DFT results

DFT-PBEsol predicts that Sc2MgSiSe6 in R-3, no. 148 has a conduction-band effective mass of 0.85 m_e.
TPSS gives ZrKTe2 in R3m, no. 160 (remark: doubtful: it includes the strain energy of another functional's geometry) a ΔHf of -1.0 eV atom⁻¹.
AM05 gives Ag3CoSc4 in P4/mmm, no. 123 (+3.6% uniaxial strain along [001], other dimensions held) a net magnetic moment μ of 0.0 μB per atom.
r2SCAN50 gives AlNaS2 in R3m, no. 160 a theoretical E_gap of 5.9 eV.
When unstrained ZnS (phase not stated) is measured, the hole mass is 0.58 m_e. DFT-PBEsol gives 15R-ZnS (+0.75% shear strain between [1-100] and [11-20]) a hole eff. mass (directional harmonic avg.) of 0.435 m_e, a strain-induced change in total energy of 0.117 meV per atom and a τ of 0.253 GPa.
r2SCAN+rVV10 predicts that Y2CrRu2 in Immm has an atomic volume of 19 Å^3/atom.
DFT-r2SCAN predicts that ordered Cs2GeCl2I0.5Br1.5 in Amm2, no. 38 has a n at 193 nm of 1.663.
DFT-r2SCAN gives YCuSe2 in C2/m a polycrystalline shear wave velocity of 2.266 km s⁻¹ and an elastic-constant Debye temperature TD of 263.8 K.
DFT-r2SCAN predicts that BiBaSbO6 in P312, no. 149 (on the lattice of BaBiAsO6) has a conduction-band effective mass of 0.54 m_e.
EAM (force field) gives Ni5Pd4CoFe in Cm, no. 8 (-1.5% biaxial strain in the (001) plane) a strain-induced change in total energy of 3.679 meV per atom and an average in-plane stress (tensile positive) of -3.184 GPa.
vdW-DF3-opt1 gives InCu2AgNi2 in P3m1, no. 156 an electronic DOS in a window of about ±0.2 eV centered on the Fermi energy of 0.475 states/eV per atom.
r2SCAN+D4 predicts that ZnAuCsSe2 in Cmme, no. 67 has an atomic volume of 29 Å^3/atom.
WC gives CaCoPtSi2 in I-4m2 a net magnetic moment μ of 0.1 μB per atom.
rev-vdW-DF2 gives PtSn2Se6 in C2/m, no. 12 (-2% biaxial strain in the (001) plane) an electronic DOS in a window of about ±0.2 eV centered on the Fermi energy of 0.056 states/eV per atom, a strain-induced change in total energy of 4.611 meV per atom and an average in-plane stress (tensile positive) of -1.524 GPa.
DFT-HSE06 gives CoMnS3 in P21/m a theoretical E_gap of 0.0 eV.
MACE-MPA-0 (machine-learned potential) gives Pb4Cd4S7Se in P3m1 an atomic volume of 31 Å^3/atom.
DFT-PBEsol gives TeS2 in P2_12_12_1, no. 19 a theoretical E_gap of 0.9 eV.
DFT-PBEsol predicts that CaAuGa6 in P4/mmm (at 5 GPa) has an atomic volume of 18 Å^3/atom.
MS2 gives 1:2 ordered perovskite Ta2MgBa3O9 (at 3 GPa) a theoretical lowest direct band-gap energy E_dir of 3.805 eV.
DFT-PBEsol predicts that Cu8Fe in I4/mmm, no. 139 has an atomic volume of 11 Å^3/atom.
r2SCAN+rVV10 gives NiC2N2SeS in Cm, no. 8 (spins up-up-down) a theoretical E_gap of 1.2 eV.
MACE-MPA-0 (machine-learned potential) gives LaNa2BiS4 in P-1 (-2% uniaxial strain along [001]) an atomic volume of 25 Å^3/atom.
HSE06+D3(BJ) gives PtTiSe2Te2 in P3m1, no. 156 (+3% uniaxial strain along [1-100]) a theoretical E_gap of 0.0 eV.
Experiment gives unstrained BeTe (zinc blende, F-43m) a smallest direct gap of 4.1 eV (300 K, optical reflection). r2SCANh predicts that BeTe in F-43m (+6.75% shear strain between [110] and [001]) has a theoretical lowest direct band-gap energy E_dir of 3.779 eV, a strain-induced change in total energy of 17.05 meV per atom and a τ of 3.585 GPa.
PBEsol+DMFT gives AlZnCo4Ti2 in P4/mmm, no. 123 a largest screened d-shell local moment in the paramagnetic phase of 0.148 μB, a largest instantaneous d-electron local moment of 1.620 μB and a mass enhancement m*/m of 1.335.
DFT-HSE06 predicts that CsAsCl6 in F-43m has a theoretical E_gap of 2.6 eV.
DFT-PBEsol gives NiLiAs in F-43m a calculated density of 5.638 g cm⁻³, a mean nearest-neighbour (NN) spacing of 2.378 Å, a cell length a of 5.491 Å and a mean bond length between the Li site and its 4 nearest neighbours of 2.378 Å.
optB88-vdW gives CdLuCsTe3 in Cmcm, no. 63 a ΔHf of -1.1 eV atom⁻¹.
HSE06+D3(BJ) predicts that CTe2 in Pbcn, no. 60 has an atomic volume of 31 Å^3/atom.
DFT-r2SCAN gives AgHg3 in Pmm2, no. 25 (on the lattice of Au3Ag) (remark: doubtful) a mean Fermi velocity ⟨vF⟩ of 13.27 10⁵ m/s.
DFT-PBEsol gives FeRbO6I in P312, no. 149 (at 5 GPa) a maximum local spin moment of 1.700 μB.
rMS-RPBEl gives Pb2BaTe3 in P-3m1, no. 164 (-1% biaxial strain in the (0001) plane) a hole eff. mass (directional harmonic avg.) of 0.314 m_e, a strain-induced change in total energy of 1.250 meV per atom and an average in-plane stress (tensile positive) of -0.492 GPa.